First-principles data

S diffusion along the Σ11 (113)[1-10] symmetric tilt grain boundary in fcc Cu by DFT (PBEsol) (remark: the same calculation in r2SCAN missed its lab check) => ΔE_sub of S relative to the most stable S state there 0.00 eV, excess energy of the S_Cu–V_Cu defect complex over the most favorable S state there 0.65 eV, E(S interstitial or interstitialcy) − E(most stable S state there) 0.62 eV